Computed values

PBEsol on HSE06 geometries predicts that the Se–vacancy pair in elemental silicon (charge +1, spin 1/2, about Cs symmetry, nucleus: Si with 4 Si at 2.34 to 2.38 Å, 5.92 Å from the atom with the most spin, mean of 2 alike) has a spin density integrated over the atom's Voronoi cell of 0.024 electrons.
r²SCAN on HSE06 geometries gives a pair made of a N interstitial defect and an O interstitial defect in 4H-carborundum [P6₃mc, no. 186] (4H polytype, charge +2, spin 1/2, about Cs symmetry, nucleus: C with 4 Si at 1.77 to 1.91 Å, 2.78 Å from the atom with the most spin, mean of 2 alike) a spin density integrated over the atom's Voronoi cell of 0.027 electrons.
PBEsol on HSE06 geometries predicts that a vacancy of Hf in monoclinic HfO2 [P21/c] (charge -1, spin 1/2, about C1 symmetry, nucleus: Hf with 7 O at 2.04 to 2.36 Å, 3.3 Å from the atom with the most spin) (remark: the state is in doubt) has a spin density integrated over the atom's Voronoi cell of -0.001 electrons.
r²SCAN on HSE06 geometries predicts that a pair made of a B atom occupying a Si lattice site and a Ge atom occupying a Si lattice site in α-quartz silicon(IV) oxide (charge 0, spin 1/2, about C1 symmetry, nucleus: Si with 4 O at 1.61 to 1.62 Å, 3.92 Å from the atom with the most spin) has a spin density integrated over the atom's Voronoi cell of 0.000 electrons.